First-principles data

Q: What does r2SCAN meta-GGA give for Sc2NbO5 (P-1) (remark: the magnetic order is undecided)?
A: The largest local moment is 0.30 μ_B and the magnetization is 0.04 T.